Within DFT (r2SCAN), an O atom (bonded to 2 In and 2 Ga; 3.89 Å from the defect) at an O vacancy holding one H (charge +1; as H on metal; the missing O was bonded to 2 In, 1 Ga and 1 Zn; nearest metals Ga at 1.7 Å, Zn at 2.0 Å, In at 2.6 Å, In at 2.9 Å and Ga at 3.2 Å) in amorphous InGaZnO4 of low density (5.53 g/cm³) (remark: not checked against measurements; a learned potential made the glass; without the cell's charged background, about 0.2 eV higher per unit of positive charge; with the core hole its sign may differ) is found to have an initial-state O 1s core-level binding energy shift relative to the O average in the defect-free film of 0.21 eV and a change in the atom's initial-state O 1s binding energy on introducing the defect of 0.14 eV.